Calculated properties

compound	symmetry	system	functional	remark	result
clean (0001) surface of ruthenium	-	loss peak (mostly the C-H stretch of CH3 bonded to N; the lower in wavenumber of 2 such) in the infrared difference spectrum (after less before, reacting groups only, field normal to the surface, 20 cm-1 line width) of the step SiMe3* → SiMe2* + Me* (earlier: SiMe3(NMe2) dissociates at its bond to NMe2), 1.0 nm² cell	r²SCAN+rVV10	such values missed their lab check in r2SCAN+rVV10; the product may have lower forms	ν̃_harm 2815 1/cm
gaseous Mo(NH2NH)I3	-	-	ωB97M-V//ωB97X-D3(BJ)	-	ground-state spin multiplicity (2S+1) 3
Al3InAs4	P-43m	Zr incorporated on the Al sublattice (ZrAl), an ordered alloy	r²SCAN with HSE06 band edges + a polaron self-interaction correction	less sure for a partly filled d or f shell; this method missed its lab check	E(0/1+) - E_VBM 1.37 eV; E_CBM - E(0/1+) 0.78 eV
the reaction Si3H8* → SiH3SiHSiH3* + H* on Ni/Si-terminated NiSi(111) precovered with 6.9 Cl per nm²	-	1.16 nm² cell	RPBE//rev-vdW-DF2	the layer rearranges into a higher form than its reference, and a lower one may exist; no saddle was found on the path	maximum energy along the proposed path relative to the separately adsorbed products 0.87 eV
the reaction cyclo[CH2CH2CH2CHCH]* → cyclo[CH2CH2CHCHCH]* + H* on Si-terminated ZrSi2(021) (axes c < a < b)	-	-	harmonic transition-state theory on rev-vdW-DF2	this method missed its lab check on barriers	decadic logarithm of the forward rate coefficient in s⁻¹ at 200 °C 3.1; decadic logarithm of the forward rate coefficient in s⁻¹ at 300 °C 4.9; decadic logarithm of the forward rate coefficient in s⁻¹ at 400 °C 6.2; log10 of the reverse reaction rate per site in s⁻¹ at unit coverages and 300 °C 3.9; reactive sticking coefficient at 300 °C (log10) -2.0
amorphous multicomponent oxide with In, Ga and Zn cations in a mole ratio of 1:2:1	-	Ga atom (neighbours O at 1.79, 1.80, 1.88 and 1.90 Å; nearest metal Ga at 3.12 Å; 2.42 Å from the defect) at interstitial H (charge +1; as a hydroxyl; nearest metals Ga at 2.4 Å, Ga at 2.5 Å, Zn at 2.9 Å, In at 3.1 Å and Ga at 3.2 Å)	HSE06 on r²SCAN geometries	such values missed their lab check; a learned potential made the glass	gallium-71 quadrupolar coupling C_Q 15.2 MHz; asymmetry parameter of the nuclear quadrupole interaction 0.86
HfZrO4 (HZO)	Pc	defect pair of N incorporated on the O sublattice and Sc incorporated on the Hf sublattice (NO–ScHf), polar orthorhombic phase, Hf and Zr in alternate (001) planes, charge +3, spin 1/2, on the O site with 2 Hf and 1 Zr at a mean 2.11 Å, about C1 symmetry, nucleus: Zr with 7 O at 2.09 to 2.31 Å, 3.06 Å from the atom with the most spin	r²SCAN on HSE06 geometries	-	quadrupole interaction constant eQV_zz/h for zirconium-91 -42.3 MHz; site spin magnetisation (Voronoi-cell integration) 0.011 electrons
Si(100)-(2×1), with one F on each dimer atom	-	etch step (*Si)SiF3 + Cl(g) → *Si• + SiClF3(g) (Cl• breaking the last Si-Si back bond; once the site has reacted with 2 F2), 1.18 nm² cell	rev-vdW-DF2//r²SCAN+rVV10	not checked against measurements; without the halogen atom's spin-orbit coupling	ΔE_ads before reaction (negative if bound) -0.22 eV; reaction energy from the separated reactants to the separated products -2.42 eV
orthorhombic (Pca2_1) HfO2(001) ferroelectric capacitor with Mo(110) electrodes at zero bias	-	8 cation planes thick, bcc Mo strained to fit the film, abrupt single-domain model, polarization counted from cubic fluorite, with 1/2 O added and 1/2 H added for each outermost cation at its top interface, polarized away from the top interface, at the interface that the polarization points away from	r²SCAN+rVV10	not checked against measurements	signed distance from the film's outermost cation plane to its outermost oxygen atom (outward positive) 1.79 Å
gas-phase dissociation SiMe3(hfac)⁻ → SiMe3 + hfac⁻	-	hfac: hexafluoroacetylacetonato	ωB97M-V//ωB97X-D3(BJ)	not checked against measurements	E_diss at 0 K 2.29 eV
monoclinic hafnium dioxide	P21/c	defect pair of N incorporated on the O sublattice and Nb incorporated on the Hf sublattice (NO–NbHf), charge -1, spin 1/2, on the O site with 4 Hf at a mean 2.20 Å, about C1 symmetry, nucleus: O with 2 Hf at 2.01 to 2.14 Å and 1 Nb at 2.05 Å, 2.05 Å from the atom with the most spin	r²SCAN on HSE06 geometries	-	site spin magnetisation (Voronoi-cell integration) 0.037 electrons
Mo (molybdenum)	Im-3m	decohesion at a (100) layer of silver atoms substituting for molybdenum, 2.52 Ag per nm² or 1 per 4 primitive cells of the plane, neutral cell, cut between atomic planes 1.58 Å apart	r²SCAN+rVV10 on r²SCAN geometries	not checked against measurements; r2SCAN probably overstates the clean faces' magnetism	change in the work of rigid separation from the pure host value, per silver atom -2.95 eV; ideal cleavage strength (rigid separation, estimated at the opening where the r2SCAN stress peaks) 38.6 GPa; estimated change in peak cohesive stress (σ_max − σ_max,pure)/σ_max,pure at the r2SCAN peak-traction opening -13.6 %